Simulation summary

With transition-state theory on ωB97M-V//r2SCAN+rVV10, we obtain for the reaction O-[C3H9Si]* + Zr(NMe2)4 → O-Zr(NMe2)3* + [C3H9Si]NMe2 (Zr(NMe2)4 = tetrakis(dimethylamido)zirconium) at a full inhibitor layer of (dimethylamino)trimethylsilane (bound by SiMe3(NMe2) + H* → SiC3H9* + C2H7N; 2.8 per nm²) on a-SiO2 with an OH site density of 4.1 sites/nm² (1.45 nm² cell, gas at 10 Pa) (remark: not checked against measurements; one patch of a glass that a learned potential made; the slab has a lower form; with estimated vibrations) a log10 of the rate constant of the reaction from the adsorbed state in s⁻¹ (250 °C) of -12.3.
With transition-state theory on ωB97M-V//r2SCAN+rVV10, we obtain for the reaction WF6 → WF5* + F* on a-Al2O3 with an OH site density of 7.2 sites/nm² (1.11 nm² cell, gas at 10 Pa) (remark: r2SCAN+rVV10 missed its lab check on sticking probabilities; a higher saddle may lie on the way; includes a surface proton's move; one patch of a glass that a learned potential made; other bonds change too; the saddle may be that of another motion; the slab has a lower form) a log10 of the rate constant of the reaction from the adsorbed state in s⁻¹ (250 °C) of 8.9.